DFT results

* tetragonal PdCoZr$_4$(101) surface [P4/mcc], 8.2 Å thick layer: SG4 (remark: doubtful: it includes the strain energy of another functional's geometry) surface energy 1.98 J/m2
* orthorhombic Cu$_4$AgIn$_3$Co$_2$ [Amm2]: r2SCAN formation energy 0.15 eV/atom
* tetragonal Ru$_2$BaBP [I4mm], neutral interstitial B (B$_\text{i}$), 25-atom simulation cell: N12 density of states within about 0.4 eV of the Fermi level 0.500 states/eV per atom
* ScLuS$_2$Br$_2$, neutral antisite Lu on the Sc sublattice (Lu$_\text{Sc}$) in a sheet, 36-atom simulation cell: PBEsol electron affinity 4.45 eV
* tetragonal ScY$_4$Se$_4$(110) surface [I4/m], 6.2 Å thick layer: PBEsol surface energy 0.86 J/m2
* ferroelectric LiTaO3 [R3c], Co substituting for Li, 1 in 8: r2SCAN net spin moment of the cell 2 μB, largest spin moment on one atom 2.012 μB
* chalcopyrite silver indium telluride, Ag-site Rh (Rh$_\text{Ag}$), substitution level 1/10: WC (remark: doubtful: it includes the strain energy of another functional's geometry) substitution energy 1.26 eV
* monoclinic AlGaP$_2$(100) surface [C2/m], 6.4 Å thick layer: r²SCAN+D4 ionization energy 5.81 eV
* tetragonal Cs$_2$GeCl$_5$Br(100) surface [I4mm], 3.7 Å thick layer: LDA (remark: doubtful: it includes the strain energy of another functional's geometry) surface energy 0.19 J/m2
* trigonal Ag$_3$RbTe$_2$ [P$\bar{3}$m1], neutral H at an interstitial site (H$_\text{i}$), 36-atom simulation cell: DD-RSH-CAM calculated gap between filled and empty levels 1.615 eV, net spin moment of the cell 1 μB, largest spin moment on one atom 0.246 μB
* monoclinic Ni$_4$Pd$_3$Co$_2$ [C2/m]: PBEsol+DMFT calculated band gap 0.00 eV
* tetragonal AlGaCo$_2$Ir$_2$Ti$_2$ [P$\bar{4}$m2], neutral antisite Co on the Ti sublattice (Co$_\text{Ti}$) (site 1 of 2), 32-atom simulation cell: r2SCAN density of states within about 0.4 eV of the Fermi level 0.316 states/eV per atom, spin polarisation near the Fermi level 64.67 %, net spin moment of the cell 11 μB, largest spin moment on one atom 2.050 μB